At the HSE06 on r²SCAN geometries level, an O atom (bonded to 3 In and 1 Zn; 2.37 Å from the defect) at interstitial H (charge +1; as a hydroxyl; nearest metals Ga at 2.4 Å, In at 2.5 Å, In at 2.7 Å, In at 2.9 Å and In at 3.0 Å) in a-InGaZnO4 (remark: such values missed their lab check; a learned potential made the glass) shows a quadrupole coupling C_Q of ¹⁷O of -1.96 MHz.